Computed values

At the HSE06+D3 level, C7H5Br2NO2 (space group P-1) (at 1.5 GPa) shows a longest N–neighbour distance in the first coordination sphere of 1.365 Å and a relative change in volume ΔV/V0 of -10.19 %.

At the r2SCAN+D3(BJ)-ATM level, Rb3VTe4 (space group I-43m) shows a formation energy of -0.89 eV per atom.

At the HSE06+D3 level, C10H14MgN4O8 (space group P-1, #2) (+1.5% equibiaxial strain in (001)) shows an a of 5.335 Å, a lattice constant b of 7.396 Å, a c-axis lattice parameter of 9.407 Å, a mass per unit volume of 1.632 g cm⁻³, a mean distance to the closest neighbouring atom of 1.140 Å and a shortest H nearest-neighbour distance of 0.973 Å.

At the r2SCAN-L level, AlO3Si (space group P-31m, #162) shows a V/N of 10.7 Å^3/atom.

At the HSE06 hybrid DFT level, Hg3Se2Sn2Te3 (space group C2/m, #12) shows a calculated Eg of 0.00 eV.

According to optB88-vdW, Zr4N2O5 (space group I4cm) has a calculated Eg of 2.40 eV.

At the r2SCAN meta-GGA level, LaNa3S3 (space group R-3, #148) shows a strong-absorption onset (α = 10 μm⁻¹) of 3.939 eV, a reflectivity R(λ = 589 nm) of 13.85 %, a refractive index at 589 nm of 2.185, an imaginary refractive index (589 nm) of 0.000, a refractive index at 193 nm of 2.048 and an imaginary refractive index (193 nm) of 1.161.

At the optB88-vdW level, BaCdSr2Te4 (space group P2/m, #10) shows a mh* (harmonic average over directions) of 0.287 m0.